DFT results

As measured, MgSiO3 (enstatite, Pbca) has a band gap of 8.8 eV (300 K, normal-incidence specular reflectance). HSE06@PBE predicts that high-temperature clinoenstatite (magnesium metasilicate) [C2/c] has a calculated E_g of 6.35 eV.

PBEsol+D3 gives Mg2InAl3O8 [Cm] (fixed Cd2InAl3O8 cell) a calculated E_g of 2.50 eV.

PBEsol predicts that SnSi6C7 [R3m] (ε_biax = +2% in the (0001) plane) has a calculated E_g of 0.77 eV.

PBE gives YGa2Al3N6 [Cm] a calculated E_g of 2.32 eV.

HSE06@PBE gives SnGeSi2O8 [Cmm2] (under uniaxial strain of -3% in the [100] direction) a calculated E_g of 4.18 eV.

PBE gives WRuO4 [Cmmm] (pressure: 8 GPa) a calculated E_g of 0.00 eV.

LDA predicts that Sc2GeSb2Se7 [P-3m1] (ε_biax = +0.75% in the (0001) plane) has a calculated E_g of 0.37 eV.

PBE+D3(BJ) predicts that ordered AlP0.5Sb0.5 [P3m1] has a calculated E_g of 0.29 eV.